Computed values

Within golden rule with model ε(q) on k·p from HSE with spin-orbit coupling, exact exchange interpolated by composition, +1.3%-strained InAs is found to have a log10(direct Auger coefficient Cp) of -26.51 cm⁶/s.
AlIn3Sb4 at −2% strain was studied in golden rule with model ε(q) on k·p from HSE with spin-orbit coupling, exact exchange interpolated by composition, where its log10(direct Auger coefficient Cp) equals -28.54 cm⁶/s.